Simulation summary

We ran PET-OMAD-S (machine-learned potential) on Be4CdS5 (R3m) (remark: without LO-TO splitting) and found that its maximum zone-center phonon frequency (no LO-TO splitting) is 640 cm-1.
We ran r2SCAN on hexagonal lithium zinc antimonide (pressurized to 6 GPa) and found that its (V − V0)/V0 is -8.878 %.
We ran r2SCAN on C3Nb3SiV (P3m1) (uniaxial strain ∥ [1-100]: -3%, transverse dimensions constant) and found that its density of electronic states g(E) within roughly 0.4 eV on either side of the Fermi level is 0.466 states/eV per atom, its ΔE vs. the undeformed cell is 14.34 meV per atom and its σ_uniaxial (tensile > 0) is -13.03 GPa.
When AlAs2Ga (Cm) is calculated with PBEsol, the average electron effective mass is 0.08 mₑ.
When Au2ClI5Rb2 (Cm) ((100) plane strained biaxially by -1%) is calculated with PBEsol (remark: doubtful), the directionally averaged hole effective mass (harmonic mean) is 0.209 mₑ.
We ran LDA on GeZr2TiO8 (Pmm2) and found that its calculated density is 5.827 g cm⁻³, its avg. NN distance rNN is 1.934 Å, its cell parameter a is 3.415 Å, its b lattice parameter is 6.969 Å, its lattice constant c is 5.159 Å and its mean distance d_avg of the 8 nearest atoms from the Ge site is 2.165 Å.
When TaSiC2 (P63mc) (on the lattice of TiSiC2) is calculated with PBEsol, the avg. NN distance rNN is 1.918 Å and the mean distance d_avg of the 4 nearest atoms from the Ta site is 2.033 Å.
We ran PET-OMAD-S (machine-learned potential) on YAl2N3 (Immm) and found that its atomic volume is 10.5 Å3/atom.
We ran PBEsol on AlGa2N4Sc (Pm) and found that its atomic volume is 11.9 Å3/atom.
When CrO9W2 (Cmmm) (lattice fixed to that of W2MoO9) is calculated with PBE, the magnetic moment is 0.00 μB/atom.
We ran MACE-MPA-0+D3(BJ) (machine-learned potential) on antiperovskite Ca3SnO (Pm-3m) (+1.5% biaxial strain in the (001) plane, other dimensions held) (remark: without LO-TO splitting) and found that its maximum zone-center phonon frequency (no LO-TO splitting) is 289 cm-1.
We ran HSE06@PBE on LaBa2TaO6 (C2/m) (on the lattice of LaPb2TaO6) and found that its calculated band gap is 5.18 eV.
When a 2D sheet of Bi2GeTe4 (under an in-plane biaxial strain of +1.5%) is calculated with PBE (remark: doubtful), the valence band maximum below the vacuum level is 4.69 eV.
We ran PBE on CrHfN3Ti (P3m1) ((0001) plane strained biaxially by +2%) and found that its cell parameter a is 3.155 Å, its lattice constant c is 7.135 Å, its calculated density is 8.652 g cm⁻³, its avg. NN distance rNN is 2.151 Å, its minimum distance from Ti to its nearest neighbors is 2.146 Å and its distance from titanium to the furthest atom in its first coordination sphere is 2.221 Å.
When CdHfV (I4mm) is calculated with PBE, the density of electronic states g(E) within roughly 0.2 eV on either side of the Fermi level is 0.959 states/eV per atom and the mean magnitude of the group velocity on the Fermi surface is 2.657 10⁵ m/s.
We ran vdW-DF-cx on S3SeVW (P3m1) ((0001) plane strained biaxially by +1.6%) and found that its magnetic moment is 0.12 μB/atom.
We ran r2SCAN+D3(BJ) on S3SeSn2 (Cm) ((100) plane strained biaxially by +1.5%) and found that its atomic volume is 24.3 Å3/atom.
When GeSi11 (Cm) is calculated with Tersoff (force field), the G_VRH is 52.76 GPa, the Young's modulus (Voigt–Reuss–Hill average) is 133.7 GPa, the Poisson's ratio (Voigt–Reuss–Hill average) is 0.267, the HV (empirical estimate) is 7.967 GPa, the aggregate compressional wave velocity VP is 7.979 km/s and the transverse sound velocity vt of the polycrystalline aggregate is 4.496 km/s.
When Ge2SeTe (Cm) (Cm configuration, 39% heteroatomic pairs) is calculated with r2SCAN (remark: doubtful), the average electron effective mass is 0.21 mₑ.
When GeO4Si (Cmmm) (uniaxially strained by -2.4% along [100]) is calculated with r2SCAN, the ΔE vs. the undeformed cell is 8.545 meV per atom and the σ_uniaxial (tensile > 0) is -13.72 GPa.
When La2Lu2Sn3 (P-6m2) (pressurized to 1.5 GPa) is calculated with PBE, the cell parameter a is 4.909 Å, the lattice constant c is 12.22 Å, the calculated density is 6.405 g cm⁻³, the avg. NN distance rNN is 3.063 Å and the average distance from the Sn site to its first coordination shell is 3.005 Å.
We ran HSE06 on Al2AsP (Pmn2_1) ((001) plane strained biaxially by -0.8%) and found that its calculated direct band gap is 2.429 eV.
We ran HSEsol on a sheet of CaCdCl4 and found that its calculated band gap is 5.56 eV.
We ran PET-OMat-S (machine-learned potential) on CGe2Si3 (P3m1) and found that its heat of formation is 0.32 eV per atom.